Computed values

crystal  space group  system  method  remark  result
Si(111) surface with every top-layer Si capped by one OH, after 0.9 OH per nm² are exchanged for Cl  -  1.15 nm² cell  HSE06//r2SCAN+rVV10  r2SCAN+rVV10 missed its lab check on level shifts  ΔV_vac relative to the unmodified surface, referenced to the bulk-like potential in the slab interior 0.24 eV
Ge(001)-2x1:H  -  neutral Pb atom on Ge's site, 1.28 nm² cell  RPBE//r2SCAN+rVV10  r2SCAN+rVV10 missed its lab check  ΔE_seg (L9 → L1, surface layer), <0 favourable -0.08 eV; E_seg, 9th → 2nd layer (negative if favorable) -0.16 eV; segregation energy to the 3rd atomic layer from the 9th, between the dimer rows (negative = energetically favored) -0.24 eV; ΔE_seg (L9 → L3, sub-dimer-row site), <0 favourable 0.08 eV; segregation energy to the 4th atomic layer from the 9th, between the dimer rows (negative = energetically favored) -0.16 eV; segregation energy from layer 9 to layer 4 (beneath a dimer row), negative if favorable 0.15 eV
GeSe in the amorphous state  -  one H2O molecule, at one cell's bottleneck, centred 1.66 Å from the nearest atom of the undisturbed glass, closest contact H to Se 2.19 Å  PBE0-D3(BJ) on r2SCAN+rVV10 geometries  not checked against measurements; a learned potential made the glass; a lower path may be missing  permeation activation energy EP (maximum along the most favorable pathway through the glass, measured from the free gas) 0.84 eV; Ea for diffusion (highest transition state on the easiest route through the glass vs. the most stable site) 1.33 eV
cyclo[C(CHCH₃)CHCHCHCH]_ads → cyclo[C(CCH₃)CHCHCHCH]_ads + H_ads at the Co/Si-terminated CoSi₂(110) surface  -  -  harmonic transition-state theory on RPBE//rev-vdW-DF2  -  base-10 logarithm of the forward reaction rate constant in s⁻¹ at 200 °C 3.1; base-10 logarithm of the forward reaction rate constant in s⁻¹ at 300 °C 5.0; base-10 logarithm of the forward reaction rate constant in s⁻¹ at 400 °C 6.4; log10 of the reactive sticking probability at 300 °C -10.8
bare hexagonal La2O3(0001)  -  top La atom (originally bonded to 6 O) carrying 3 tfac (the surface has 3 H on its O atoms; tfac = trifluoroacetylacetonate), 1.20 nm² cell  r2SCAN+rVV10  crowded by its periodic images  QTAIM charge of the La atom 2.15 e; total Bader charge on the ligands -2.62 e; outward movement of the La atom 0.21 Å; shortest bond distance from the La atom to the surface 2.27 Å; number of bonds still linking the La atom to the surface 4
the reaction NiHCl* → NiCl* + H* on Al-terminated Ni2Al3(10-11)  -  -  RPBE//rev-vdW-DF2  -  barrier height from the adsorbed reactant to the transition state 0.34 eV
clean (111) surface of Rh  -  reaction Me* → CH2* + H* (ligand's decomposition on a metal; following CH4 → Me* + H), 0.99 nm² cell  rev-vdW-DF2//r2SCAN+rVV10  its electronic state is in doubt; r2SCAN+rVV10's magnetism here may be an artefact  reaction barrier referenced to the starting point of the path 0.41 eV; energy barrier of the reverse step 0.52 eV
MgO  Fm-3m  N on O's site next to N on O's site, charge +4, C2v symmetry  RPBE at r2SCAN's lattice  -  bond length r(N–N) in the defect center 1.147 Å
Si₀.₅Ge₀.₅(100)-(2×1) slab whose dimer atoms each carry one H  -  surface Si atom (bonded to H, Si and Ge, and to C of the adsorbate; 0.1 Å above the adsorbate-free surface's top heavy atom) beside reacted C2H2 (inserted into a surface Ge-Si bond), coverage 0.82 per nm²  r2SCAN ΔSCF on r2SCAN+rVV10 geometries  one random arrangement of the alloy; other products may be lower  binding energy Eb of the silicon 2p3/2 level with respect to the vacuum level of the surface without adsorbates (calibrated to one measured line) 104.33 eV; Si 2p3/2 core-level shift with respect to the substrate line 0.37 eV; Si 2p3/2 initial-state shift vs. the substrate line -0.14 eV; final-state component of the Si 2p3/2 CLS (referenced to the substrate line) 0.51 eV
the aqueous cleavage of the Si-Ge bond of Si(OH)2-Ge on an edge of a ten-atom cage cut from silicon and capped with H, as on a (100) face, with Si elsewhere (a cluster model of SiGe) by water  -  3 further explicit waters, in pure water, associative path  ωB97M-V/SMD//B3LYP-D4  this method missed its lab check  E_elec(PC) rel. to isolated reactants -105.3 kJ/mol
gaseous Sn(NH2)3Cl  -  -  ωB97X-D3(BJ)  -  dipole moment 0.44 D
zinc blende BP  -  boron-site platinum  G0W0@r2SCAN + r2SCAN relaxation energies  spin-orbit coupling matters here, and is left out; less sure for a partly filled d or f shell; a charge may not be stable; not converged with the cell's size; not checked against measurements  ε(+2/+1) − Ev 0.14 eV